Calculated properties

According to RPBE on r²SCAN geometries, the intrinsic (111) stacking fault in a random A1-type Cu₀.₆₆₇Zn₀.₃₃₃ solid solution (no segregation) (remark: the same calculation in r2SCAN missed its lab check) has a SFE of 1.7 mJ/m².

According to PBE0-D3(BJ)//ωB97X-D3(BJ), gaseous MoH(CO)3⁺ (singlet, cation of: tricarbonylhydridomolybdenum) has an E(triplet) − E(singlet) of 0.50 eV.

At the r2SCAN level, diffusion of the interstitial C in bulk C11b WSi2 (remark: not checked against measurements) shows an activation energy for migration of 0.88 eV.

According to rev-vdW-DF2, Ti-substituted Ta(110) (one host atom replaced in the top layer) has a signed vertical distance of Ti above the clean slab's top atoms of -0.02 Å, a distance of Ti from the ideal lattice position of 0.02 Å, a Ti–Ta NN distance of 2.77 Å, an AIM atomic charge q_Ti of 0.71 e and a largest host-lattice atomic displacement u_max of 0.04 Å.

At the RPBE//rev-vdW-DF2 level, BBr* + H* → HBr* + B* on Mo(321) (remark: not checked against measurements) shows a reaction energy with each species adsorbed separately of 1.72 eV.

According to PBEsol ΔSCF on r²SCAN geometries, a pair made of Al replacing Ti and F replacing O in anatase TiO₂ (charge 0, atom: Al with 5 O at 1.85 to 1.90 Å and 1 F at 1.91 Å, part of the defect) (remark: such values missed their lab check, which had only other elements) has a ΔE_B(Al 2p) relative to Al_Ti (q = -1) of 0.22 eV.

At the PBE0-D3(BJ)/SMD//B3LYP-D4 with 12 explicit outer waters level, the reaction [ZrCl₃(OH)(H₂O)₂] + Cl⁻ + H⁺ ⇌ [ZrCl₄(H₂O)₂] + H₂O in aqueous solution (remark: not checked against measurements, and ωB97M-V/SMD's mean absolute error on binding constants is 1.8 log units) shows a decimal logarithm of the equilibrium constant K at 25 °C of -5.4.

According to B3LYP-D4/C-PCM, the intermediate in the aqueous cleavage of the Si-H bond of Si-H at a corner of a ten-atom cage cut from silicon and capped with H, as on a (111) face (a cluster model of silicon) by water (3 further explicit waters, in pure water, associative path; at this point: adduct) has a Si–H distance to the leaving group of 1.497 Å, a Si-O bond length (entering group) of 1.871 Å and an entering group–reaction centre–leaving group bond angle of 92 deg.

According to HISS, a C dangling bond (backed by three Si, a C adatom on the hollow site) near the interface of SiO2 on the polar faces of 4H-SiC (model 3) (0.4 Å into the amorphous SiO2 from interface 1, the Si face, (0001), of 4H-SiC against SiO2, Fermi level at the VBM of 4H-SiC, against H2 molecules) (remark: one site in one model; not checked against measurements) has a defect formation energy with the hydrogen-passivated site as the starting structure, charge +1 of 2.18 eV, a defect formation energy with the hydrogen-passivated site as the starting structure, charge 0 of 2.49 eV and a defect formation energy with the hydrogen-passivated site as the starting structure, charge -1 of 5.09 eV.

At the r²SCAN+rVV10 level, antipolar orthorhombic (Pbca) ZrO2 with Gd on 6.25% of the cation sites and compensating vacancies on 1.56% of the O sites (clamped to the polar phase's (001) plane at -1% biaxial strain, in its own lowest orientation, one quasi-random Zr30Gd2O63 cell) (remark: not checked against measurements) shows a shortest pseudocubic lattice parameter of 5.037 Å, a pseudocubic lattice parameter b_pc, with a_pc ≤ b_pc ≤ c_pc of 5.140 Å and a max(a_pc, b_pc, c_pc) of 5.224 Å.

According to DD-PBE0 on HSE06 geometries, Al replacing Hf in HfO₂ (Pca2₁) (charge 0, spin 1/2, about C1 symmetry, nucleus: O with 3 Hf at 2.01 to 2.22 Å, 2.67 Å from the atom with the most spin) (remark: a lower, rearranged state exists; the electron may be partly the host's own) has an isotropic hyperfine parameter a for ¹⁷O of -9.98 MHz, an axial component of the ¹⁷O hyperfine tensor, (A∥ − A_iso)/2 of -9.92 MHz, an eQV_zz/h at the ¹⁷O nucleus of 1.85 MHz and a site spin magnetisation (Voronoi-cell integration) of 0.056 electrons.

At the r²SCAN+rVV10//rev-vdW-DF2 level, the splitting of surface-bound SiH₂Cl into surface-bound SiHCl and one hydrogen adatom on the nickel/silicon-terminated (010) face of NiSi (b the shortest axis, c the longest) (remark: not checked against measurements) shows a reaction energy with each species adsorbed separately of -0.91 eV.

According to r²SCAN on r²SCAN+rVV10 geometries, one CH4 molecule in organosilicate glass (SiCOH) with CH3/Si = 1/3 (Si₃₀C₁₀O₅₅H₃₀ model) (remark: not checked against measurements; the glass is a bond-switching model) has an energy of solution at the energetically preferred site (w.r.t. the free gas, negative means bound, median of 5 model cells) of -0.07 eV.

According to rev-vdW-DF2, the elementary step CH₂CHCHCH₂O* + * → CH₂CHCCH₂O* + H* on Ru(101̄5) (remark: not checked against measurements) has a reaction energy with each species adsorbed separately of -0.04 eV.

According to transition-state theory on r²SCAN+rVV10, the reaction N-H* + HfCl4 → N-HfCl3* + HCl on amorphous Si₃N₄ slab terminated by F (4.3 per nm²) and NH (4.3 per nm²) (1.16 nm² supercell, gas pressure 10 Pa) (remark: not checked against measurements; its edge-sharing tetrahedra may be unusually reactive; one patch of a glass that a learned potential made; the slab has a lower form; with estimated vibrations) has an Arrhenius desorption energy E_des of the gaseous product, T = 250 °C of 0.31 eV, a lg(A/s⁻¹), desorption of the gaseous product, T = 250 °C of 14.8 and a lg(k_des/s⁻¹) for gaseous product desorption, T = 250 °C of 11.8.

At the r²SCAN-D4//PBE0-D3(BJ) level, the gas-phase reaction ZrF4(NCMe) → ZrF4 + MeCN (NCMe: acetonitrile) (remark: not checked against measurements) shows a bond dissociation energy at 298 K (as an enthalpy) of 70.4 kJ mol⁻¹.

At the ωB97M-V//ωB97X-D3(BJ) level, the breakup of a free Ir(O₂CH) molecule into atomic iridium and O₂CH⁻ on electron capture (remark: not checked against measurements; a ground state's spin is unsure) shows a thermodynamic energy threshold E_thr at 0 K of -0.18 eV.

According to ωB97M-V//r²SCAN+rVV10, the reaction O-H* + Ru(acac)2(CO)2 → O-Ru(acac)(CO)2* + Hacac (Ru(acac)2(CO)2 = bis(acetylacetonato)dicarbonylruthenium) on methylated amorphous SiO2 (a model of SiOCH), with 2.8 Si-CH3 and 1.4 OH per nm² (1.45 nm² cell) (remark: r2SCAN+rVV10 missed its lab check on barriers; one patch of a glass that a learned potential made; the slab may have a lower form) has an activation energy from the adsorbed state of 1.25 eV and a TS energy relative to separated reactants of 0.07 eV.

According to r²SCAN + Landauer transport, interstitial H at the Σ3 (112)[11̄0] symmetric tilt grain boundary in CsCl-type NiAl (solute coverage of 2.49 nm⁻²) (remark: this method missed its lab check on pure metals' clean boundaries) has a change in specific resistance relative to the clean grain boundary of 0.024 fΩ m², a RA of 0.314 fΩ m², a mean electron reflection probability of 24.7 % and an area-normalised Landauer conductance, G/A of 0.7877 ×10¹⁵ S/m².

At the r2SCAN level, an O atom (bonded to 3 In and 1 Zn; 3.52 Å from the defect) at interstitial H (charge +1; as a hydroxyl; nearest metals Zn at 2.4 Å, In at 2.5 Å, Zn at 2.6 Å, In at 2.7 Å and Zn at 2.7 Å) in In-Zn-O in the amorphous phase (In:Zn at. ratio 1:1) (remark: not checked against measurements; a learned potential made the glass; includes a lasting rearrangement of the glass; without the cell's charged background, about 0.2 eV higher per unit of positive charge; with the core hole its sign may differ) shows an initial-state O 1s core-level shift (CLS) from the mean O binding energy in the defect-free film of -0.10 eV and a change in the atom's initial-state O 1s binding energy on introducing the defect of -0.05 eV.

According to BEEF-vdW on rescaled rev-vdW-DF2 geometries, Br in place of one N atom in the top plane of the TiN(100) surface (Br does not stay on-site when relaxed) (remark: the same calculation in rev-vdW-DF2 missed its lab check on pure metals) has a substitution energy (Br taken from gaseous HBr minus ½ H2, N returned to gaseous NH3 minus 3/2 H2) of -0.50 eV and a segregation energy relative to the equivalent site 4.3 Å below the surface (negative if this site is favored) of -6.87 eV.

According to RPBE + Boltzmann transport, ScCo2Si2 (I4/mmm) (remark: the same calculation in r2SCAN missed its lab check) has a ρ_a(673 K), phonon-limited of 56.1 uOhm cm, a ρ_ph along the c axis at 673 K of 26.8 uOhm cm and a phonon-limited electrical resistivity at 673 K, averaged over directions of 41.1 uOhm cm.

According to transition-state theory on r²SCAN+rVV10, a Ru adatom on Ag(100) (remark: this method missed its lab check on barriers; the prefactor is assumed, and may be tenfold off) has a rate per path of the adatom exchange mechanism with a surface-layer atom at 25 °C of 11000 s⁻¹, a rate per path of the adatom exchange mechanism with a surface-layer atom at 100 °C of 580000 s⁻¹, a rate per path of the adatom exchange mechanism with a surface-layer atom at 250 °C of 5.3e+07 s⁻¹ and a rate per path of the adatom exchange mechanism with a surface-layer atom at 400 °C of 6.6e+08 s⁻¹.

According to scalar-relativistic Hartree-Fock, a free pair of neutral palladium and lutetium atoms (lowest state identified, spin-unrestricted SCF) (remark: unlike r2SCAN's) has a N_α − N_β at R = 1 Å of 3 and a N_α − N_β at R = 1.1 Å of 3.